crystal  system  method  remark  result
free-standing Hf0.5Zr0.5O2 slab (parent phase: tetragonal P42/nmc, orientation: (100), cation layers: 5)  indexed with a = 3.6 Å, b = 3.6 Å, c = 5.2 Å, alternating Hf/Zr layers, no adsorbates  r2SCAN+rVV10  not checked against measurements  effective coordination number in cation layer 1 (counted from the surface, mean of both faces) 5.7; effective coordination number in cation layer 2 (counted from the surface, mean of both faces) 7.1; effective coordination number in cation layer 3 (counted from the surface, mean of both faces) 6.2
isolated slab with 5 metal-atom layers built from bulk ferroelectric Pca21 ZrO2 in the (111) orientation  polar axis along c, each face with 1 extra O in peroxide form per 46 Å² surface cell  r2SCAN+rVV10  not checked against measurements; it may have no barrier to the lower form; only metastable  effective coordination number in cation layer 1 (counted from the polarization's positive face) 6.2; effective coordination number in cation layer 2 (counted from the polarization's positive face) 6.5; effective coordination number in cation layer 3 (counted from the polarization's positive face) 6.6; effective coordination number in cation layer 4 (counted from the polarization's positive face) 6.5; effective coordination number in cation layer 5 (counted from the polarization's positive face) 6.0
isolated slab with 4 metal-atom layers built from bulk ferroelectric Pca21 HfO2 in the (001) orientation  c as the polar axis, uptake of 2 H2O per surface plus transfer of 1 H⁺ from the positive to the negative surface, cell area 26 Å²  r2SCAN+rVV10  not checked against measurements  effective coordination number in cation layer 1 (counted from the polarization's positive face) 6.8; effective coordination number in cation layer 2 (counted from the polarization's positive face) 6.8; effective coordination number in cation layer 3 (counted from the polarization's positive face) 6.7; effective coordination number in cation layer 4 (counted from the polarization's positive face) 6.8